With r2SCAN+rVV10, we obtain for the band of the free N-H stretch of weakly hydrogen-bonded NH2 bonded to Hf and Si (one mode per cell) at the reacting site after the step N-H* + Hf(NEtMe)4 → N-Hf(NEtMe)3* + HNEtMe on α-cristobalite SiO2(101) with 4.9 NH2 per nm² (1.6 nm² cell) (remark: such values missed their lab check in r2SCAN+rVV10; one of several forms of this termination; the product may have lower forms; rough for a hydrogen-bonded group) an anharmonic vibrational frequency in the Morse approximation of 3286 cm^-1.